Calculations on MgCoO2 (space group P21/m) with r²SCAN+U yield a nearest-neighbour Mg–O distance of 2.08 angstrom and a nearest-neighbour Co–O distance of 2.12 angstrom. With r²SCAN, we obtain for orthorhombic Y2W3O12 (space group Pbcn) an electron effective mass along the b axis of 1.1 m_e, an electron effective mass along c of 1.2 m_e and an electron effective mass along a of 15 m_e.